DFT results

According to PET-OMat-S (machine-learned potential), ordered Cd0.25Zn0.75O (R-3m) has a lowest zone-centre optic mode frequency (negative when imaginary) of 72.70 cm^-1. According to DFT-r2SCAN, Ir3Rb2CsS6 (Cm) (-2% (001) biaxial strain) has a mean atomic volume of 21.2 Å3/atom. At the DFT-r2SCAN level, ordered BaAg4Zn0.5Hg0.5 (P-6m2) (remark: without LO-TO splitting) shows a highest-frequency Γ mode without LO–TO splitting of 186 cm^-1. At the TPSS level, KBiZr2O6 (P4mm) (remark: doubtful: it includes the strain energy of another functional's geometry) shows a ΔEf of -2.64 eV/atom.